| formula | symmetry | theory | remark | net moment [μB per atom] |
|---|---|---|---|---|
| CoI₂ | P4/mmm, #123 | SCAN | not the ground state | 0.87 |
| MoFe₂Ba₃O₉ | P6₃/mmc, #194 | r²SCAN | - | 0.00 |
| CoGe | Pm3̄m, #221 | LDA | - | 0.24 |
| NbFeS₄ | P2/m, #10 | r²SCAN | - | 0.18 |